Computed values

HSE06-D3(BJ)//r2SCAN+rVV10 gives the etch step (*O)2SiF2 + ClF3(g) → (*O)SiF3 + *OClF2 (ClF3 breaking the Si-O back bond; once the site has reacted with 1 HF) on a-SiO2 (4.1 F/nm²) (central Si with r(Si–F) = 1.56, 1.57 Å and r(Si–O) = 1.60, 1.60 Å before reaction, scissile bond 1.60 Å, A_cell = 1.45 nm²) (remark: r2SCAN+rVV10 missed its lab check on barriers; a lower path may exist; one patch of a glass that a learned potential made; one site of one small amorphous model; the surface is metastable, as it has a lower form) an E_act (adsorbed reactants → TS) of 0.78 eV, a transition-state energy relative to the separated reactants of 0.51 eV, a backward activation energy Ea,b of 0.77 eV and an overall Ea (max. rise from any state to a later state) of 0.78 eV.